With RPBE on rescaled r²SCAN geometries, we obtain for a free-standing [010] nanowire (d = 0.81 nm) of titanium disilicide in Fddd (with a the shortest axis and c the longest, 30 atoms per repeat, as Ti10Si20) (remark: not checked against measurements; partly reconstructed from the ideal cut) an E − E$_{bulk}$ per atom at 0 K of 0.725 eV/atom and an effective surface energy γ$_{eff}$ at 0 K (excess energy per nominal area) of 1.64 J m⁻².

With r2SCAN, we obtain for a free-standing [001] nanowire (d = 0.62 nm) of platinum silicide in Pnma (12 atoms per repeat, as Pt6Si6) (remark: not checked against measurements; partly reconstructed from the ideal cut) an E − E$_{bulk}$ per atom at 0 K of 1.017 eV/atom and an effective surface energy γ$_{eff}$ at 0 K (excess energy per nominal area) of 1.68 J m⁻².

With r²SCAN on rescaled PBEsol geometries, we obtain for a freestanding 0.9 nm thick membrane with (111) surface orientation, made of platinum in Fm-3m (4 atomic layers) (remark: not checked against measurements) an E − E$_{bulk}$ per atom at 0 K of 0.349 eV/atom and an effective surface energy γ$_{eff}$ at 0 K (excess energy per nominal area) of 1.66 J m⁻².

With RPBE on rescaled r²SCAN geometries, we obtain for a freestanding 1.42 nm thick membrane with (110) surface orientation, made of nickel monoaluminide in Pm-3m (7 atomic layers) (remark: not checked against measurements) an E − E$_{bulk}$ per atom at 0 K of 0.155 eV/atom and an effective surface energy γ$_{eff}$ at 0 K (excess energy per nominal area) of 1.44 J m⁻².

With PBEsol on rescaled r²SCAN geometries, we obtain for a freestanding 0.69 nm thick membrane with (111) surface orientation, made of titanium aluminide in P4/mmm (indices of the four-atom cell, 3 atomic layers) (remark: not checked against measurements) an E − E$_{bulk}$ per atom at 0 K of 0.539 eV/atom and an effective surface energy γ$_{eff}$ at 0 K (excess energy per nominal area) of 1.89 J m⁻².

With RPBE on rescaled r²SCAN geometries, we obtain for a freestanding 1.46 nm thick membrane with (100) surface orientation, made of PtAl in P2$_{1}$3 (12 atomic layers, both faces Al/Pt-terminated and cut 0.92 Å above the next Al/Pt layer) (remark: not checked against measurements) an E − E$_{bulk}$ per atom at 0 K of 0.157 eV/atom and an effective surface energy γ$_{eff}$ at 0 K (excess energy per nominal area) of 1.23 J m⁻².

Calculations on a free-standing 0.46 nm diameter [110] nanowire of Co in Fm-3m (4 atoms per repeat) with RPBE on rescaled PBEsol geometries (remark: not checked against measurements) yield an E − E$_{bulk}$ per atom at 0 K of 1.294 eV/atom and an effective surface energy γ$_{eff}$ at 0 K (excess energy per nominal area) of 2.21 J m⁻².

Calculations on a freestanding 0.67 nm thick membrane with (100) surface orientation, made of niobium phosphide in I4$_{1}$md (4 atomic layers) with RPBE on rescaled r²SCAN geometries (remark: not checked against measurements) yield an E − E$_{bulk}$ per atom at 0 K of 0.712 eV/atom and an effective surface energy γ$_{eff}$ at 0 K (excess energy per nominal area) of 2.35 J m⁻².

With PBEsol on rescaled r²SCAN geometries, we obtain for a free-standing 0.71 nm thick (111) film of Ag in Fm-3m (3 atomic layers) (remark: not checked against measurements) an E − E$_{bulk}$ per atom at 0 K of 0.298 eV/atom and an effective surface energy γ$_{eff}$ at 0 K (excess energy per nominal area) of 1.01 J m⁻².

Calculations on a freestanding 1.85 nm thick membrane with (0001) surface orientation, made of tungsten carbide in P-6m2 (13 atomic layers, both faces W-terminated) with RPBE on rescaled r²SCAN geometries (remark: not checked against measurements) yield an excess energy with respect to bulk at 0 K with metallic tungsten as the reference for surplus atoms of 0.224 eV/atom and a nominal-area surface energy γ (0 K, excess atoms at the chemical potential of bulk W metal) of 3.12 J m⁻².

Calculations on a free-standing 1.69 nm diameter [100] nanowire of Mo in Im-3m (45 atoms per repeat) with PBEsol on rescaled r²SCAN geometries (remark: not checked against measurements) yield an E − E$_{bulk}$ per atom at 0 K of 0.776 eV/atom and an effective surface energy γ$_{eff}$ at 0 K (excess energy per nominal area) of 3.40 J m⁻².

Calculations on a free-standing 0.48 nm diameter [2-1-10] nanowire of NbSi2 in P6222 (6 atoms per repeat, as Nb2Si4) with PBEsol on rescaled r²SCAN geometries (remark: not checked against measurements; partly reconstructed from the ideal cut) yield an E − E$_{bulk}$ per atom at 0 K of 1.585 eV/atom and an effective surface energy γ$_{eff}$ at 0 K (excess energy per nominal area) of 2.11 J m⁻².

With r2SCAN, we obtain for a freestanding 3.07 nm thick membrane with (111) surface orientation, made of scandium trialuminide in Pm-3m (13 atomic layers) (remark: not checked against measurements) an E − E$_{bulk}$ per atom at 0 K of 0.093 eV/atom and an effective surface energy γ$_{eff}$ at 0 K (excess energy per nominal area) of 1.34 J m⁻².

Calculations on a freestanding 0.44 nm thick membrane with (0001) surface orientation, made of tantalum disilicide in P6$_{2}$22 (2 atomic layers) with RPBE on rescaled r²SCAN geometries (remark: not checked against measurements) yield an E − E$_{bulk}$ per atom at 0 K of 0.840 eV/atom and an effective surface energy γ$_{eff}$ at 0 K (excess energy per nominal area) of 2.00 J m⁻².

Calculations on a freestanding 4 nm thick membrane with (111) surface orientation, made of iridium in Fm-3m (18 atomic layers) with r2SCAN (remark: not checked against measurements) yield an E − E$_{bulk}$ per atom at 0 K of 0.112 eV/atom and an effective surface energy γ$_{eff}$ at 0 K (excess energy per nominal area) of 2.52 J m⁻².

Calculations on a freestanding 1.04 nm thick membrane with (100) surface orientation, made of rhodium aluminide in Pm-3m (7 atomic layers, both faces Al-terminated) with r2SCAN (remark: not checked against measurements; the relaxation wasn't fully converged; magnetic here, unlike the bulk, perhaps spuriously) yield an excess energy with respect to bulk at 0 K with metallic aluminum as the reference for surplus atoms of 0.265 eV/atom and a nominal-area surface energy γ (0 K, excess atoms at the chemical potential of bulk Al metal) of 1.68 J m⁻².

With RPBE on rescaled r²SCAN geometries, we obtain for a free-standing 0.86 nm diameter [10-10] nanowire of Ru in P63/mmc (20 atoms per repeat) (remark: not checked against measurements) an E − E$_{bulk}$ per atom at 0 K of 1.194 eV/atom and an effective surface energy γ$_{eff}$ at 0 K (excess energy per nominal area) of 2.97 J m⁻².

Calculations on a freestanding 0.75 nm thick membrane with (110) surface orientation, made of cobalt disilicide in Fm-3m (4 atomic layers) with PBEsol on rescaled r²SCAN geometries (remark: not checked against measurements) yield an E − E$_{bulk}$ per atom at 0 K of 0.413 eV/atom and an effective surface energy γ$_{eff}$ at 0 K (excess energy per nominal area) of 1.99 J m⁻².

With PBEsol on rescaled r²SCAN geometries, we obtain for a freestanding 0.5 nm thick membrane with (100) surface orientation, made of niobium in Im-3m (3 atomic layers) (remark: not checked against measurements) an E − E$_{bulk}$ per atom at 0 K of 1.109 eV/atom and an effective surface energy γ$_{eff}$ at 0 K (excess energy per nominal area) of 2.47 J m⁻².

With RPBE on rescaled r²SCAN geometries, we obtain for a freestanding 0.23 nm thick membrane with (111) surface orientation, made of aluminum in Fm-3m (1 atomic layer) (remark: not checked against measurements) an E − E$_{bulk}$ per atom at 0 K of 0.736 eV/atom and an effective surface energy γ$_{eff}$ at 0 K (excess energy per nominal area) of 0.83 J m⁻².

With r2SCAN, we obtain for a free-standing 0.92 nm diameter [100] nanowire of Cu in Fm-3m (21 atoms per repeat) (remark: not checked against measurements) an E − E$_{bulk}$ per atom at 0 K of 0.595 eV/atom and an effective surface energy γ$_{eff}$ at 0 K (excess energy per nominal area) of 1.93 J m⁻².

Calculations on a freestanding 0.43 nm thick membrane with (100) surface orientation, made of trimolybdenum silicide in Pm-3n (3 atomic layers, both faces Mo/Si-terminated) with PBEsol on rescaled r²SCAN geometries (remark: not checked against measurements) yield an excess energy with respect to bulk at 0 K with diamond-cubic silicon as the reference for surplus atoms of 1.178 eV/atom and an excess energy normalized by nominal surface area (T = 0 K, extra atoms referred to diamond-phase Si) of 2.80 J m⁻².

Calculations on a freestanding 3.07 nm thick membrane with (100) surface orientation, made of nickel monosilicide in Pnma (48 atomic layers, both faces Si-terminated and cut 0.87 Å above the next Ni layer) with RPBE on rescaled r²SCAN geometries (remark: not checked against measurements) yield an E − E$_{bulk}$ per atom at 0 K of 0.094 eV/atom and an effective surface energy γ$_{eff}$ at 0 K (excess energy per nominal area) of 1.89 J m⁻².

With r2SCAN, we obtain for a free-standing 0.47 nm thick (10-10) film of Os in P63/mmc (4 atomic layers, both faces Os-terminated and cut 0.79 Å above the next layer) (remark: not checked against measurements) an E − E$_{bulk}$ per atom at 0 K of 1.257 eV/atom and an effective surface energy γ$_{eff}$ at 0 K (excess energy per nominal area) of 3.40 J m⁻².